Calculated properties

wurtzite AlN co-doped with Ca (12.5% of cation sites) and Ge (12.5% of cation sites), stress-free, Al₃₆Ca₆Ge₆N₄₈ SQS supercell, one configuration by DFT (PBEsol) (remark: the same calculation in r2SCAN+rVV10 missed its lab check) -> optical permittivity perpendicular to c 4.99, optical permittivity along c 5.16
antipolar orthorhombic (Pbca) ZrO2 with uncompensated vacancies on 4.69% of the O sites, stress-free, Zr32O61 cell by HSE06 on r²SCAN+rVV10 geometries (remark: not checked against measurements) -> highest filled level relative to the polar Pca21 phase's (aligned at the anions) 0.15 eV, lowest empty level relative to the polar Pca21 phase's (aligned at the anions) -0.15 eV
amorphous HfO₂ film surface with an areal OH density of 6.7/nm², FC6H4NH2 adsorbed, lateral cell area: 1.19 nm² by transition-state theory on optB88-vdW//r²SCAN+rVV10 (remark: not checked against measurements; one patch of a glass that a learned potential made) -> Arrhenius activation energy of molecular desorption (250 °C) 1.31 eV, log10 of the rate constant of molecular desorption in s⁻¹ (150 °C) 2.8, log10 of the rate constant of molecular desorption in s⁻¹ (250 °C) 5.8, log10 of the rate constant of molecular desorption in s⁻¹ (350 °C) 7.8, log10 of the rate constant of molecular desorption in s⁻¹ (450 °C) 9.2
W (110), bare, reaction SiH(NMe2)3 → Si(NMe2)3* + H* (SiH(NMe2)3 = tris(dimethylamino)silane) at a full inhibitor layer of butanethiol (bound by BuSH → C4H9* + S* + ½ H2; 2.7 per nm²), less one molecule per cell,, lateral cell area: 1.48 nm² by rev-vdW-DF2//r²SCAN+rVV10 (remark: not checked against measurements; the inhibitors move aside, over an unknown barrier) -> reaction energy (from the separated reactants to the adsorbed products) -1.84 eV
polar orthorhombic (Pca21) HfO2 with Y on 12.5% of the cation sites and compensating vacancies on 3.12% of the O sites, with the dopants clustered on neighbouring sites, stress-free, Hf28Y4O62 cell, single domain, axis 1 the long one and 3 along the polarization as counted from fluorite by r²SCAN+rVV10 -> clamped-ion elastic constant C33 444 GPa
isolated neutral P–Tl diatomic system, lowest-energy state found, ratio of the interatomic potential to the unscreened nuclear repulsion by scalar-relativistic r²SCAN (remark: not checked against measurements) -> screening function (0.6 Å apart) 0.0341, screening function (0.7 Å apart) 0.0239, screening function (0.8 Å apart) 0.0167, screening function (0.9 Å apart) 0.0115
non-crystalline In-Ga oxide of metal composition In:Ga = 3:1, In atom (bonded to 6 O; 3.21 Å from the defect) at interstitial H (charge +1; as a hydroxyl; nearest metals In at 2.6 Å, In at 2.6 Å, Ga at 2.8 Å, In at 2.8 Å and In at 3.2 Å) by HSE06 on r²SCAN geometries (remark: such values missed their lab check, which had only other elements; a learned potential made the glass; includes a lasting rearrangement of the glass; the sign means little, as η is near 1) -> quadrupole coupling C_Q of ¹¹⁵In 155 MHz
reaction Ru(Cp)* → Ru(cyclo[CCHCHCHCH])* + H* on Al-terminated RuAl(100) by harmonic transition-state theory on RPBE//rev-vdW-DF2 -> log10 of the forward rate constant in s⁻¹ (200 °C) -12.2, log10 of the forward rate constant in s⁻¹ (300 °C) -7.9, log10 of the forward rate constant in s⁻¹ (400 °C) -4.8, log10 of the backward rate constant in s⁻¹ (300 °C, per site at unit coverages) 1.6
YNi₂Si₂ (I4/mmm), (101) single crystal, in-plane transport perpendicular to [010], fully diffuse surface scattering (p = 0) by r²SCAN + a Boltzmann size-effect model (remark: not checked against measurements; its bulk resistivity comes from a calculation that missed its lab check) -> square-wire resistivity at 295 K (5 nm wide) 28.8 μΩ cm, square-wire resistivity at 295 K (10 nm wide) 20.8 μΩ cm, square-wire resistivity at 295 K (20 nm wide) 16.8 μΩ cm
aqueous cleavage of the Si-O bond of Si-OH at a corner of the cube Si8O12, whose other corners bear H (a cluster model of SiO2) by HF, with 3 extra explicit water molecules and 1 M etchant, via an associative route by PBE0-D3(BJ)/SMD//B3LYP-D4 (remark: this method missed its lab check) -> Gibbs energy barrier at 25 °C (largest rise from the reactants or any minimum reached first) 53.0 kJ/mol, log10 of the Eyring rate per bond in s⁻¹ (25 °C, 1 mol/L of etchant) 3.5
organosilicate glass (SiCOH) with two methyl groups to three Si (modelled as Si27C18O45H54), one HF molecule, at one cell's bottleneck, centred 1.93 Å from the nearest atom of the undisturbed glass, closest contact H to H 2.10 Å by r²SCAN+rVV10 (remark: not checked against measurements; the glass is a bond-switching model; the gas only turns or shifts at the saddle) -> barrier to permeation (highest point of the easiest path through the glass, relative to the free gas) -0.23 eV, barrier to diffusion (highest point of the easiest path through the glass, relative to the lowest site) 0.30 eV, zero-point correction to the barrier to permeation 0.02 eV
dissociative electron attachment to gas-phase ZrCl₄(CO) yielding Cl⁻ and ZrCl₃(CO) by B2GP-PLYP-D3(BJ)//ωB97X-D3(BJ) (remark: not checked against measurements) -> thermochemical threshold energy at 0 K 1.05 eV
isolated neutral Si–Y diatomic system, lowest electronic state found, relative to the separated-atom limit by scalar-relativistic ωB97M-V (remark: not checked against measurements) -> interaction energy (1.1 Å apart) 74.99 eV, interaction energy (1.2 Å apart) 49.22 eV, interaction energy (1.3 Å apart) 31.83 eV, interaction energy (1.4 Å apart) 20.49 eV, interaction energy (1.5 Å apart) 13.07 eV, interaction energy (1.6 Å apart) 8.161 eV
GaN(0001), with NH2 on three in four of the top Ga atoms and NH3 on the rest, band of the torsion of NH2 bonded to Ga (mixed with the Ga-N stretch of NH2 bonded to Ga; the 2nd highest in wavenumber of 4 such; 2 modes per cell), 1.0 nm² cell by r²SCAN+rVV10 (remark: the slab has an unscreened polarization field) -> share of the named motion in the band 51 %
gaseous H2O2, name: hydrogen peroxide by ωB97X-D3(BJ) -> harmonic wavenumber (mode 1 of 6 in ascending order) 390 cm-1, harmonic wavenumber (mode 2 of 6 in ascending order) 1021 cm-1, harmonic wavenumber (mode 3 of 6 in ascending order) 1349 cm-1, harmonic wavenumber (mode 4 of 6 in ascending order) 1468 cm-1, harmonic wavenumber (mode 5 of 6 in ascending order) 3810 cm-1, harmonic wavenumber (mode 6 of 6 in ascending order) 3811 cm-1
O at an interstitial site in a-InGaZnO₄, at a site where it rests at charge 0 as a peroxide ion, with O bonded to Ga at 1.96 Å, Zn at 2.07 Å, In at 2.38 Å, and O bonded to Ga at 2.05 Å, Ga at 2.12 Å, In at 2.38 Å, Fermi level at the conduction band minimum, against ½O2 by hybrid DFT (HSE06) (remark: a learned potential made the glass; not checked against measurements, and a related check on crystals missed; a single hole may be bound too weakly; one site in one model; includes a lasting rearrangement of the glass) -> formation energy (charge -1) 0.12 eV
Σ9 (552)/(-1-12)[1-10] asymmetric tilt grain boundary in bcc Fe by DFT (PBEsol) (remark: not checked against measurements; the boundary has opposed moments; the cleaved cell has opposed moments) -> work of separation 4.44 J/m²
dissociative electron attachment to gas-phase AsH₂(NCO) yielding H⁻ and AsH(NCO) by r²SCAN-D4//ωB97X-D3(BJ) (remark: not checked against measurements) -> thermochemical threshold energy at 0 K 2.15 eV
gaseous Al(O2CH)2⁻, singlet, rearranged, anion of: bis(formato)aluminium by ωB97X-D3(BJ) -> zero-point energy 1.261 eV
one F atom replacing one O atom in amorphous In-Ga-Zn oxide (In:Ga:Zn atomic ratio 5:1:3), oxygen position formerly bound to one gallium (1.88 Å) and three indium atoms (2.16, 2.18, 2.23 Å) by HSE06 (relaxed in HSE06) (remark: a learned potential made the glass; not checked against measurements; one site in one model; includes a lasting rearrangement of the glass) -> transition level below conduction band (+1/-1) -0.89 eV
TiSi₂ (Fddd), C54 phase, b < a < c, uniaxial tension along [001], all other stress components relaxed by DFT (r2SCAN) (remark: past the first instability in r2SCAN) -> true tensile stress (at 25% tensile strain) 30.6 GPa
aqueous complex formation ([Zr(OH)₂(H₂O)₆]^2+ + C₃H₄O₄ = [Zr(C₃H₃O₄)(OH)(H₂O)₅]^2+ + 2 H₂O), ligand, in any protonation state: malonate by ωB97M-V/C-PCM//B3LYP-D4 with no outer waters (remark: not checked against measurements, and ωB97M-V/SMD's mean absolute error on binding constants is 8.1 log units) -> log10 of the equilibrium constant at 25 °C 3.6
gas-phase reaction AlMe2(OiPr) + H2O → AlMe2(OH) + iPrOH by r²SCAN-D4//PBE0-D3(BJ) (remark: not checked against measurements; the saddle lies below the separated products; the reactants first form a complex; the barrier from the reactants' complex may be much higher) -> activation enthalpy at 298 K (one step, from separated reactants) -69.4 kJ/mol
the gas-phase reaction Ru(cymene)(tmm) → Ru(cymene) + tmm, cymene: p-cymene, tmm: trimethylenemethane by a collision-limit estimate on PBE0-D3(BJ) with Lindemann falloff (remark: not checked against measurements; a species has a lower, rearranged form) -> log10 of an upper bound on the rate constant in s⁻¹ (300 °C, in 100 Pa of N2) -21.7
substitutional Zn on one Al site 4.0 Å below the Al-terminated Al₃Ta(110) surface by r²SCAN+rVV10 on rescaled rev-vdW-DF2 geometries (remark: the same calculation in rev-vdW-DF2 missed its lab check on pure metals) -> substitution energy (Zn taken from solid Zn, Al returned to solid Al) 0.37 eV
one Zn atom on free-standing graphene with a divacancy whose 4 rim atoms are replaced by O, at the transition state for passing through by r²SCAN+rVV10 -> distance from the sheet's mid-plane 0.34 Å, Bader charge of Zn 1.32 e, shortest Zn-O distance 1.93 Å, deformation energy of the sheet 0.80 eV
H-covered Si(001) 2×1 with one P atom bonded to the first atom as its dimer partner, reaction H* + H* → H2(g) (recombinative desorption) at neighbouring atoms of two dimers in one row (Si-H and Si-H), hydrogen-free phosphorus atom, 2.36 nm² lateral cell by r²SCAN+rVV10 (remark: not checked against measurements) -> reaction energy (to the separated products) 2.33 eV, reaction energy (to the adsorbed products, before desorption) 2.29 eV, desorption energy of the gaseous product 0.04 eV
Ca-doped tetragonal (P42/nmc) ZrO₂ with Ca on 3.12% of cation sites and compensating vacancies on 1.56% of O sites, polar-phase (111) in-plane lattice, ε_∥ = +2%, this phase in its lowest-energy epitaxial orientation, single quasirandom Zr₃₁CaO₆₃ supercell by DFT (LDA) (remark: the same calculation in r2SCAN+rVV10 missed its lab check; the tetragonal cell is distorted, and is tetragonal only on average) -> mean static permittivity (at fixed strain) 44.8, static permittivity normal to the film (at fixed strain, with its fourfold axis at about 55° to the film's normal) 29.2, lowest principal static permittivity (at fixed strain) 21.7, middle principal static permittivity (at fixed strain) 38.9, highest principal static permittivity (at fixed strain) 73.8
MoCl₅ on a Si(100)-(2×1) slab whose dimers each hold one OH and one H, with all OH on the same side of the row, molecularly adsorbed at 0.85 per nm² by r²SCAN+rVV10 (remark: not checked against measurements; the gap nearly closes, so it's sensitive to the cell and method) -> adsorption energy (negative if bound) -1.40 eV
crystalline germanium (Fd-3m) doped to 1.4×10²¹ cm⁻³ with substitutional boron (3.12 atomic percent), periodic charge-neutral doping, pristine r2SCAN lattice constants, SOC not included, using the L-valley conduction band edge by HSE06 on r²SCAN geometries (remark: not checked against measurements) -> shift of the valence band edge on doping (aligned at the host's cores) 0.128 eV, spectral weight kept by the valence band edge 98 %, share of the valence band edge on B 2.6 %, shift of the conduction band edge on doping (aligned at the host's cores) 0.039 eV, spectral weight kept by the conduction band edge 97 %, share of the conduction band edge on B 2.1 %
AlN (P6₃mc), ordered Mn-for-Al substitution (1 per 8 Al sites), wurtzite phase, neutral Al₇MnN₈ cell with P3m1 symmetry, sheared on the (101̄0) plane in the [1̄21̄0] direction, all other stresses relaxed to zero by RPBE (remark: not checked against measurements; earlier instabilities weren't tested) -> ideal shear strength (first peak of the true stress) 13.8 GPa, engineering shear strain at the peak stress 21 %, change in the ideal shear strength from the pure host's -23.0 %
freestanding ZrO₂ thin film with (111) surfaces and 5 cation layers derived from the cubic P4̄3m structure, at -6% biaxial strain, bare, held to its symmetry by r²SCAN+rVV10 (remark: this method missed its lab check; keeps its phase only while its symmetry is held) -> change from the bulk in the spacing between cation layers 1 and 2 (counted from the polarization's positive face) -4.2 %, change from the bulk in the spacing between cation layers 2 and 3 (counted from the polarization's positive face) -1.6 %, change from the bulk in the spacing between cation layers 3 and 4 (counted from the polarization's positive face) -1.8 %, change from the bulk in the spacing between cation layers 4 and 5 (counted from the polarization's positive face) -1.9 %